Calculated properties

zinc-blende GaAs (F-43m) was studied in r2SCAN, where its net spin moment equals 0.00 μ_B/atom.
Within r2SCAN, rhombohedral Ni21Pd7B (nickel palladium boride) (R-3, no. 148) is found to have a net spin moment of 0.59 μ_B/atom.
Within r2SCAN, trigonal CoRuAu intermetallic (P3m1, no. 156) (remark: the magnetic order is undecided) is found to have a maximum atomic magnetic moment μ_max of 2.06 Bohr magnetons, a magnetization of 0.51 T, a spin polarization ratio at the Fermi energy (absolute value) of 24 % and an energy by which FM order is favored over the best competing order of 0.0 meV per magnetic atom.
The (210) surface plane of cubic Rh2InAl intermetallic (Fm-3m, no. 225) was studied in r2SCAN+rVV10, where its surface energy equals 2.03 J m-2.
Within r2SCAN+rVV10, tetragonal Pd33Se4 (palladium selenide) (P4/mmm, no. 123) is found to have a compression modulus of 174 GPa.
Within r2SCAN, orthorhombic Hf10Ge4Si8SbTe (Pmmn, no. 59) is found to have a calculated density of 9.68 g/cm3, an energy above the convex hull of competing phases of 16 meV/atom, a cohesive energy of 5.77 eV atom⁻¹ and an electronic DOS g(E_F) of 0.26 per eV per atom.
Within r2SCAN, HfSi (Cmcm) is found to have a shear modulus G of 102 GPa and a Young's modulus of 254 GPa.
Within r2SCAN+rVV10, the (0001) surface plane of hexagonal Ga3W2S7 (gallium tungsten sulfide) (P-6, no. 174) (against: water) is found to have a semilocal ionisation potential IP = E_vac − E_V of 5.47 eV and a semilocal EA of 3.94 eV.
Within HSE06, trigonal Zn4Sb2O9 (P-3c1, no. 165) is found to have a computed energy gap of 3.15 eV.
Within r2SCAN+rVV10, rhombohedral Th2SiTe2 (R-3m, no. 166) is found to have a calculated density of 7.22 g/cm3, an energy above the convex hull of competing phases of 186 meV/atom and a cohesive energy of 5.55 eV atom⁻¹.
tetragonal Ag20Bi3RuF32 (silver bismuth ruthenium fluoride) (I-4, no. 82) was studied in r2SCAN, where its enthalpy of formation equals -1.51 eV atom⁻¹.
Within r2SCAN, the (20-5) surface of CaSc4O6 (C2/m) is found to have a surface energy of 1.31 J m-2.
Within r2SCAN+rVV10, 2H-vanadium diselenide is found to have a net spin moment of 0.00 μ_B/atom.
rhombohedral MnCo2NiAl4 intermetallic (R-3m, no. 166) was studied in r2SCAN, where its shear modulus G equals 87 GPa and its Young's modulus equals 221 GPa.
Within r2SCAN, HgOsO4 (Cmmm) is found to have a shear modulus G of 33 GPa and a Young's modulus of 90 GPa.
Within r2SCAN, the (331) surface plane of orthorhombic Hf3GeSi5 (Cmcm, no. 63) is found to have a workfunction of 4.38 eV.
Ir2In3 (P-3m1) was studied in RPBE (remark: on (01−11)), where its RPBE potential of zero charge U_PZC equals -0.60 V and its electrochemical double layer capacitance per unit area at the RPBE level equals 17.7 μF/cm².
monoclinic Na2ZrSnTe4 (sodium zirconium tin telluride) (P2/c, no. 13) was studied in r2SCAN+rVV10, where its calculated density equals 5.26 g/cm3, its energy above the convex hull of competing phases equals -5 meV/atom and its cohesive energy equals 3.64 eV atom⁻¹.
H at an interstitial site in orthorhombic InAl2BO6 (Pnma, no. 62) was studied in r2SCAN (remark: may include the filling of a band), where its binding energy (BE) of one additional H atom equals -2.23 eV.
KBaMn3As3 (P4/nmm) was studied in r2SCAN+rVV10, where its enthalpy of formation equals -0.88 eV atom⁻¹.
Within r2SCAN, tetragonal Sr3Ge2O7 (I4/mmm, no. 139) is found to have a volume of 12.1 Å^3/atom.
Within r2SCAN, RuCuGe2 (Pmn21) is found to have a net spin moment of 0.00 μ_B/atom.
The (001) surface plane of monoclinic Sr2NiSi2 (strontium nickel silicide) (P21/m, no. 11) was studied in r2SCAN, where its surface energy equals 0.46 J m-2.
orthorhombic HfPt2Zn intermetallic (Pmmn, no. 59) was studied in r2SCAN, where its compression modulus equals 199 GPa.